Calculated properties

When HfSnO4 in P2/c is calculated with PBE0, the calculated smallest direct gap is 6.05 eV, the calculated density is 8.29 g cm⁻³ and the energy relative to competing phases is 28 meV per atom.

When Ag16Mg8Ge7SiO32 in I-4 is calculated with DFT-r2SCAN, the volume is 13.6 Å³/atom.

We ran DFT-r2SCAN on the (11-23) facet of Ti3O in P312 and found that its γ_surf is 1.95 J m⁻².

We ran r2SCAN+rVV10 on BiGaO3 in Pcca and found that its heat of formation is -1.73 eV per atom.

We ran r2SCAN+rVV10 on BaZn3 in Pmmn and found that its compression modulus is 43 GPa.

When NiVO4 in C2/m is calculated with DFT-r2SCAN, the calculated bandgap energy is 0.00 eV.

When Ti2W in P-3m1 is calculated with DFT-r2SCAN, the volume is 16.3 Å³/atom.

When Hf2Nb2Rh in I4/mmm is calculated with DFT-PBEsol, the calculated density is 12.04 g cm⁻³, the energy relative to competing phases is -21 meV per atom and the density of states at the Fermi energy is 0.96 per eV per atom.